DFT results

According to r²SCAN, the Fe-Pt-Ni compound FePt4Ni3 (I4/mmm) has a DOS near E_F (about ±0.4 eV) of 0.820 states/eV per atom, a spin polarization near E_F of -59.73 % and a maximum spin magnetic moment on a single atom of 3.449 Bohr magnetons.

According to r2SCAN+rVV10, the (001) surface plane of strontium vanadium nitride (Sr2VN3) (C2/c) (12.2 Å film) has a surface energy γ of 1.20 J m-2.

According to PBEsol, the (001) surface plane of potassium tungsten sulfide (K3WS4) (I-43m) (19.0 Å film) (remark: doubtful) has a DOS near E_F (about ±0.2 eV) of 0.678 states/eV per atom.

According to HISS, the (110) surface plane of Rh-Pt-Al compound Rh4PtAl5 (P4/mmm) (4.2 Å film) has a calculated band-gap energy of 0.00 eV.